DFT results

cubic Cr3B7O13Br boracite by r2SCAN+U → largest atomic magnetic moment 3.16 μB, saturation magnetic polarisation Js 0.00 T, energy gain of the FM state over the most stable alternative spin configuration -16 meV per magnetic atom